First-principles data

At the DFT (r2SCAN) level, AlCu2GaSe4 in Pmn21 (non-spin-polarized) shows a formation energy of -0.65 eV atom⁻¹. According to DFT (r2SCAN), WC-type MoN in P-6m2 has a formation energy of -0.41 eV atom⁻¹. When MoN (phase not stated) is measured, the formation enthalpy is -17 kcal/mol. At the DFT (r2SCAN) level, Fe2NiGa in F-43m shows a formation energy of -0.18 eV atom⁻¹. At the r2SCAN+D4 level, C6H3N2Br5 in P1 (no spin) shows a formation energy of 0.22 eV atom⁻¹. According to hybrid DFT (HSE06), BeMg2N2 in Ibam has a formation energy of -0.79 eV atom⁻¹. At the DFT (r2SCAN) level, Cu2SnTe3 in Imm2 shows a formation energy of -0.17 eV atom⁻¹. Experiment gives Cu2SnTe3 (phase not stated) a formation enthalpy of -118.7 kJ/mol (298 K, EMF). According to DFT (PBE), F6HgPb in R-3 has a formation energy of -1.71 eV atom⁻¹. At the DFT (PBE) level, Ge2Ni2Sr in I4/mmm shows a formation energy of -0.51 eV atom⁻¹. According to DFT (PBE), Zr3Ta2Ir3 in P63/mcm has a formation energy of -0.71 eV atom⁻¹. At the r2SCAN+rVV10 level, mercury(II) sulfide in Cmcm shows a formation energy of -0.19 eV atom⁻¹. When HgS (α, P3121) is measured, the formation enthalpy is -58 kJ/mol. According to DFT (r2SCAN), Be3MnNbNi in R3m has a formation energy of -0.28 eV atom⁻¹. According to hybrid DFT (HSE06), BrCl5Sr3 in P3m1 has a formation energy of -2.61 eV atom⁻¹. According to r2SCAN+U, Cr3F12Li4 in C2 has a formation energy of -3.06 eV atom⁻¹. At the DFT (r2SCAN) level, Be4C4HfTa in P-3m1 shows a formation energy of -0.51 eV atom⁻¹. According to DFT (r2SCAN), IrRuZn2 in P4/mmm has a formation energy of 0.02 eV atom⁻¹. According to hybrid DFT (HSE06), KSe2Zr in R-3m has a formation energy of -1.49 eV atom⁻¹. At the DFT (r2SCAN) level, Al5Sr5Tl in P-6m2 shows a formation energy of -0.34 eV atom⁻¹. At the DFT (r2SCAN) level, RuTcTi2 in Fm-3m shows a formation energy of -0.70 eV atom⁻¹. According to DFT (r2SCAN), AgTe2 in Pa-3 has a formation energy of -0.04 eV atom⁻¹. At the DFT (r2SCAN) level, CaTc2C2 in Fddd shows a formation energy of -0.09 eV atom⁻¹. At the DFT (r2SCAN) level, NaAgSe in F-43m shows a formation energy of -0.69 eV atom⁻¹. According to DFT (r2SCAN), TiMn2Ni4Al in P4/mmm has a formation energy of -0.39 eV atom⁻¹. According to r2SCAN+rVV10, AgCsCu2Te2 in C2/m has a formation energy of -0.43 eV atom⁻¹. At the DFT (r2SCAN) level, ordered MoSb0.25As0.75 in Pm shows a formation energy of -0.13 eV atom⁻¹.